Simulation summary

KPdVO4 [C2/m] | r2SCAN+rVV10 | calculated density: 3.89 g/cc | ΔE vs. competing phases: 86 meV per atom | cohesive energy E_c: 5.02 eV per atom
NaPaO3 (sodium protactinium oxide) [R-3, #148] | DFT (r2SCAN) | bulk modulus: 60 GPa
Ag7GeS6 [P213] | DFT (r2SCAN) | calculated density: 5.92 g/cc | ΔE vs. competing phases: 27 meV per atom | cohesive energy E_c: 3.17 eV per atom | DOS(E_F): 0.70 per eV per atom
CaCu2Te2 (calcium copper telluride) [P-3m1, #164] | r2SCAN+rVV10 | ΔH_f: -0.72 eV per atom